[PBEsol ΔSCF on r2SCAN+rVV10 geometries] (101)-oriented α-cristobalite SiO₂ with a single-silanol surface concentration of 4.9 × 10¹⁴ cm⁻², N atom (bonded to 2 C and Al; accepting an H bond from O; one of 2 alike) of intact adsorbed Al(NMe2)3, θ = 0.61 nm⁻² (remark: not checked against measurements; at best metastable, as a reacted form is lower): N 1s core-level shift vs. N bonded to 2 C and Al in gaseous tris(dimethylamido)aluminum = 0.12 eV
[PBEsol ΔSCF on r2SCAN geometries] β-silicon nitride, B_Si-Hᵢ, charge 0, atom: N with 1 H at 1.01 Å and 2 Si at 1.71 Å, 1.0 Å from the defect (remark: such values missed their lab check): N 1s XPS chemical shift vs. the equivalent site in the defect-free crystal = -0.06 eV, N 1s BE shift referenced to the mean over N sites in the pristine host = -0.35 eV